First-principles data

Crystal	Symmetry	System	Method	Remark	Result
Ca1 O6 Rh2	P-31m, #162	-	LDA	-	magnetic moment 0.2 μB per atom
Cs1 Lu1 S2	P6_3/mmc, #194	-	LDA	doubtful: it includes the strain energy of another functional's geometry	formation enthalpy -1.9 eV atom⁻¹
Cu2SbTe	P-6m2	-	WC	-	mean density of states in a window of roughly ±0.2 eV centred on EF 0.450 states/eV per atom
ordered Rh2NiAl0.5In2.5	I4/mmm, #139	-	MACE-MPA-0 (machine-learned potential)	-	K0 139 GPa
InGa3AlP5	Cm	-	r²SCAN	-	crystal density 3.939 g/cc; mean nearest-neighbor separation 2.378 Å; lattice constant a 20.38 Å; b-axis length 3.916 Å; unit-cell parameter c 5.554 Å; angle between the a and c axes of the conventional cell 105.8 degrees
Pb2Sn2HgSe5	Cm	on the lattice of Pb2Sn2HgS5	GGA-PBEsol	without LO-TO splitting	highest optical phonon frequency at Γ 215 cm⁻¹
Cr1 Fe1 Pt2	I-4m2, #119	-	PET-OMat-S (machine-learned potential)	without LO-TO splitting	highest optical phonon frequency at Γ 219 cm⁻¹
Ag2Al2SSe3	C2	-	LDA	-	theoretical direct band gap 1.266 eV
Ca4N2ClI	P-6m2	-3% uniaxial strain along [11-20]	LDA	-	ΔE vs. the undeformed cell 7.376 meV per atom; σ (uniaxial, tension positive) -4.115 GPa
Re1 V3	P4/mmm, #123	-	r²SCAN	-	mean density of states in a window of roughly ±0.2 eV centred on EF 0.833 states/eV per atom; avg. Fermi velocity vF 4.817 10⁵ m/s
GaGeSi6	R3	-	PET-OMat-S (machine-learned potential)	-	formation enthalpy 0.2 eV atom⁻¹
Ca3 La3 Pd2 Pt1 Rh3	C2, #5	-	r²SCAN	-	average distance d_avg from Pt to the 9 nearest atoms 2.981 Å; average distance d_avg from Pd to the 9 nearest atoms 2.997 Å
Cd4SSe2Te	R3m	-	HSE	-	conduction-band effective mass 0.12 mₑ
Au3Ag	Cmmm	-	r²SCAN	-	theoretical bandgap 0.0 eV
Mg1 Ni1	R-3m, #166	-	r²SCAN	-	cell volume per atom 14 Å³ per atom
YSc2In3N6	P3m1	-	r²SCAN	-	theoretical bandgap 1.6 eV